## AgGaSiS4 (space group I-4)
r²SCAN results
volume: 22.1 Å3/atom